Computed values

With HSE06 hybrid DFT, we obtain for V_O + N near the interface of a-La2O3 on a-HfO2 (distance from interface 1 into the amorphous HfO2: 0.5 Å) (remark: one site in one model) a net spin moment (charge state 0) of 1 μB, a length of the N atom's shortest bond, to Hf (charge state 0) of 2.097 Å, an intrinsic atomic orbital (IAO) charge of the N atom (charge state 0) of -0.61 e and a largest Hirshfeld spin of one atom, on N (charge state 0) of 0.72 μB.
Calculations on P substituting for the Si atom at a dangling-bond site (three Si back bonds) near the HfSiO4/Si(001) interface (at a depth of 0.7 Å in Si, measured from interface 1 between its upper (001) face and HfSiO4) with HSE06 hybrid DFT (remark: one site in one model) yield a net spin moment (charge state 0) of 0.00 μB, a length of the P atom's shortest bond, to Si (charge state 0) of 2.283 Å and an intrinsic atomic orbital (IAO) charge of the P atom (charge state 0) of -0.26 e.
With HSE06 hybrid DFT, we obtain for Co on Si's site near the interface of pseudomorphic Si0.75Ge0.25 on Si(001) (2.1 Å into the Si0.75Ge0.25 from interface 1, at a site bonded to 4 Si) (remark: one site in one model) a net spin moment (charge state +1) of 0.00 μB, a length of the Co atom's shortest bond, to Si (charge state +1) of 2.243 Å, an intrinsic atomic orbital (IAO) charge of the Co atom (charge state +1) of 0.46 e and a largest Hirshfeld spin of one atom, on Co (charge state +1) of 1.30 μB.
Calculations on O interstitial near the amorphous HfO2/amorphous InGaZn4O7 interface (site in a-InGaZn4O7 at 4.0 Å from interface no. 2, bound to 1 O in the +2 state and to 4 Zn in the -2 state) with HSE06 hybrid DFT (remark: one site in one model) yield a net spin moment (charge state -1) of 1 μB, a length of the O atom's shortest bond, to Zn (charge state -1) of 1.971 Å, an intrinsic atomic orbital (IAO) charge of the O atom (charge state -1) of -0.93 e and a largest Hirshfeld spin of one atom, on O (charge state -1) of 0.69 μB.
Calculations on a Ga dangling bond (backed by two As and one O) with added Br near the interface of Al2O3 on cation-terminated In0.5Ga0.5As(001) (0.4 Å into the In0.5Ga0.5As from interface 1, the upper cation-terminated (001) face of In0.5Ga0.5As against Al2O3) with HSE06 hybrid DFT (remark: one site in one model) yield a net spin moment (charge state 0) of 0.00 μB, a length of the Br atom's shortest bond, to Ga (charge state 0) of 2.430 Å and an intrinsic atomic orbital (IAO) charge of the Br atom (charge state 0) of -0.15 e.
With HSE06 hybrid DFT, we obtain for C in place of Si close to the boundary between the SiO2 film and the 4H-SiC(1-100) substrate (z = 0.3 Å into a-SiO2 (z = 0 at interface 1), bonding neighbors: 1 C, 3 O) (remark: one site in one model) a net spin moment (charge state +1) of 1 μB, a length of the C atom's shortest bond, to O (charge state +1) of 1.271 Å, an intrinsic atomic orbital (IAO) charge of the C atom (charge state +1) of 0.80 e and a largest Hirshfeld spin of one atom, on C (charge state +1) of 0.55 μB.
Calculations on Fe-for-Pd substitution in suspended single-layer penta-PdSe2 with HSE06 hybrid DFT (remark: such sites, shapes and spins missed their lab check) yield a net spin moment (charge -1) of 3 μB, a distance from the Fe atom to its nearest neighbour, Se (charge -1) of 2.48 Å and a Bader charge of the Fe atom (charge -1) of 0.84 e.
Calculations on carbon on the oxygen site with added hydrogen near the interface of a-Al2O3 on a-InGaZnO4 (distance from interface 1 into the amorphous InGaZnO4: 1.2 Å) with HSE06 hybrid DFT (remark: one site in one model; the passivant doesn't stay bonded at the defect; its depth differs with its charge) yield a net spin moment (charge state +5) of 0.00 μB.
Calculations on a regular Si-Si bond with added H and NH2 near the interface of nitrided SiO2 on Si(001) (1.2 angstroms inside the silicon from interface 1) with HSE06 hybrid DFT (remark: one site in one model) yield a net spin moment (charge state +2) of 0.00 μB.
Calculations on a missing As atom with added F near the Al2O3-on-In-terminated-InAs(001) interface (2.0 Å into the InAs from interface 1, its upper cation-terminated (001) face against Al2O3) with HSE06 hybrid DFT (remark: one site in one model; its depth differs with its charge) yield a net spin moment (charge state +1) of 1 μB, a length of the F atom's shortest bond, to In (charge state +1) of 2.193 Å, an intrinsic atomic orbital (IAO) charge of the F atom (charge state +1) of -0.55 e and a largest Hirshfeld spin of one atom, on In (charge state +1) of 0.45 μB.
Calculations on a Si dangling bond (backed by two Si and one Ge) with added H near the interface of nitrided SiO2 on Si0.75Ge0.25(110) strained to Si (in the Si0.75Ge0.25, 1.0 Å away from interface 2) with HSE06 hybrid DFT (remark: one site in one model) yield a net spin moment (charge state 0) of 0.00 μB.
With HSE06 hybrid DFT, we obtain for a •N≡Ga3 dangling bond with the N replaced by S, near the interface of SiO2 on polar-face GaN (1.1 Å inside GaN from interface 2, SiO2/GaN on the (000-1) N face) (remark: one site in one model) a net spin moment (charge state +2) of 0.00 μB, a length of the S atom's shortest bond, to Ga (charge state +2) of 2.215 Å and an intrinsic atomic orbital (IAO) charge of the S atom (charge state +2) of -0.15 e.